Computed values

Within G0W0 with spin-orbit coupling, CuAu-ordered Ga0.5Al0.5N is found to have a calculated band gap Eg of 4.7 eV.